Crystal	System	Method	Result
BF3 adsorbed on a free monolayer of h-BN	coverage 0.74 per nm², intact	r²SCAN+rVV10	closest-contact distance between adsorbate B and surface N atoms not bonded to each other 2.84 Å; largest Δr(B–F) upon adsorption 0.003 Å
B2H6 adsorbed on Si(100)-(2×1), with one NH2 and one H on each dimer, and every NH2 on the same side of the row	coverage 0.85 per nm², intact	r²SCAN+rVV10	closest-contact distance between adsorbate B and surface N atoms not bonded to each other 3.01 Å; largest Δr(B–H) upon adsorption 0.016 Å